Computed values

Task: estimate the HSE result for Co4P4Te3Se [No. 7].
Answer: average distance between Se and its 4 nearest neighbours 2.472 Å and average distance between Te and its 4 nearest neighbours 2.511 Å

Q: What does BEEF-vdW give for Mn substituting for Au in A15 Ta3Au [Pm-3n] (1 in 8)?
A: The D(E) averaged from about 0.4 eV below to about 0.4 eV above EF is 1.033 states/eV per atom.

Q: What does HSE give for a Hf2NbMoC4(11-20) slab [No. 160] (4.8 Å thick layer) (remark: doubtful: it includes the strain energy of another functional's geometry)?
A: The surface energy is 3.45 J m⁻².

Task: estimate the r²SCAN result for the Cd_{Ga} defect in rhombohedral LaGaO3 [No. 167] (site fraction 1/6).
Answer: substitutional energy 4.70 eV

Q: What does r²SCAN give for the neutral C_{i} defect in MgPd2Cu [No. 123] (32-site supercell)?
A: The largest displacement of a host atom is 0.257 Å.

Task: estimate the r²SCAN+rVV10 result for an In4NP2As(0 1 0) slab [No. 8] (4.0 Å thick layer).
Answer: CBM depth below vacuum 3.67 eV

Task: estimate the GGA-PBEsol result for ZrTi2Ru3 [No. 123].
Answer: wavenumber of the lowest-lying optical phonon at the Brillouin zone centre (negative if imaginary) 100.5 cm⁻¹

Task: estimate the r²SCAN+D4 result for K substituting for Cs in CsCl2 [I4/mmm] (1 in 10).
Answer: substitutional energy 0.20 eV

Q: What does TM give for the neutral Hf_{i} defect in Hf3Pd4Bi2Sb2 [No. 42] (33-atom supercell, referenced to the pure elements) (remark: doubtful: it includes the strain energy of another functional's geometry)?
A: The formation enthalpy is 0.22 eV.

Q: What does mBJ give for a neutral Ga-on-As antisite in GaAl3P3As [Amm2] (32-atom cell) (remark: doubtful: the moment doesn't fit the electron count, so bands are partly filled on this k-mesh)?
A: The total magnetization of the cell is 1.333 μB and the maximum local spin moment is 0.248 μB.

Task: estimate the r²SCAN result for KLiTlSb [No. 160].
Answer: conduction-band effective mass 0.29 m0

Task: estimate the mBJ result for the Pd_{Mg} defect in MgCN2 [No. 166] (site fraction 1/16).
Answer: total magnetization of the cell 2 μB and maximum local spin moment 1.312 μB

Task: estimate the HSE result for La2RhNi3Si4 [No. 115].
Answer: D(E) averaged from about 0.4 eV below to about 0.4 eV above EF 0.433 states/eV per atom

Task: estimate the rev-vdW-DF2 result for LiH3S2 [No. 12].
Answer: conduction-band effective mass 0.50 m0

Task: estimate the r²SCAN result for Mn substituting for Mo (8-fold site) in TaMo4 [I4/mmm] (1 in 20).
Answer: lattice constant a 3.168 Å, unit cell dimension c 15.91 Å, mean dopant–neighbour distance over the 8 closest atoms 2.739 Å and per-atom volume change ΔV/V0 -0.502 %

Task: estimate the HSE result for the neutral V_{Pd} defect in K3PdH5 [No. 127] (36-atom supercell, referenced to the pure elements).
Answer: formation enthalpy 3.88 eV

Q: What does PET-OMat-S (machine-learned potential) give for a neutral N interstitial in ScSbTe [I4/mmm] (30-atom cell, from the pure elements)?
A: The formation enthalpy is 1.24 eV.

Task: estimate the HSE result for a Ni5Zn2As(1 0 0) slab [No. 139] (7.2 Å thick layer).
Answer: calculated band-gap energy 0.00 eV

Q: What does HSE give for a NbFeGe(0 0 1) slab [No. 62] (10.5 Å thick layer)?
A: The total magnetic moment per atom is 0.99 μB per atom.

Task: estimate the r²SCAN result for the (100) surface of CaCo2Si2N [I4/mmm] (5.5 Å film).
Answer: D(E) averaged from about 0.2 eV below to about 0.2 eV above EF 0.569 states/eV per atom

Q: What does N12-SX give for the (11-20) surface of CdS [R3m] (4.1 Å film)?
A: The calculated smallest direct gap is 3.353 eV.
In the lab, bulk CdS (P63mc) shows a band gap of 2.53 eV (298 K).

Q: What does r²SCAN give for the (10-10) surface of SrSiV2O8 [P-3] (13.8 Å film)?
A: The IP is 8.64 eV.

Q: What does optPBE-vdW give for the Ag_{Zn} defect (next to 3 In and 6 Sc) in ScZnIn [No. 157] (site fraction 1/9)?
A: The D(E) averaged from about 0.4 eV below to about 0.4 eV above EF is 0.656 states/eV per atom.

Q: What does optB86b-vdW give for Ca2ScPd3 [No. 123] (remark: doubtful: it includes the strain energy of another functional's geometry)?
A: The formation energy per atom is -0.77 eV atom⁻¹.